Simulation summary

| Compound | Space group | System | Functional | Remark | ¹⁷O principal hyperfine coupling constant (smallest in magnitude) [MHz] | Oxygen-17 hyperfine interaction tensor eigenvalue with the middle absolute value [MHz] | Oxygen-17 hyperfine interaction tensor eigenvalue farthest from zero [MHz] | Core-polarization contribution to the ¹⁷O isotropic hyperfine coupling constant [MHz] |
|---|---|---|---|---|---|---|---|---|
| α-quartz SiO2 | P3221, No. 154 | C_O–Cu_i pair, charge 0, spin 1/2, about C1 symmetry, nucleus: O with 2 Si at 1.61 Å, 3.36 Å from the atom with the most spin | hybrid DFT (HSE06) | - | -3.22 | -3.23 | -6.08 | 0.52 |
| monoclinic HfO2 | P21/c, No. 14 | As_O, charge 0, spin 1/2, on the O site with 3 Hf at a mean 2.08 Å, about C1 symmetry, nucleus: O with 3 Hf at 2.06 to 2.14 Å, 3.14 Å from the atom with the most spin | hybrid DFT (HSE06) | this charge is never the stable one | -6.81 | -7.01 | -16.9 | 2.53 |